compound, system, theory, remark, O 1s BE shift (initial state only) vs. mean O BE of the defect-free film [eV], initial-state oxygen 1s core-electron binding energy minus that of the same atom without the defect [eV]
low-density a-InGaZnO₄ model with ρ = 5.53 g·cm⁻³, "O atom (bonded to 1 In and 2 Ga; 2.83 Å from the defect) at interstitial H (charge -1; as H on metal; nearest metals In at 2.0 Å, In at 2.0 Å, Zn at 2.4 Å, Zn at 2.9 Å and In at 3.1 Å)", DFT (r2SCAN), "not checked against measurements; a learned potential made the glass; usually not the lowest form at this charge; without the cell's charged background, about 0.2 eV higher per unit of positive charge; with the core hole its sign may differ", -0.17, -0.09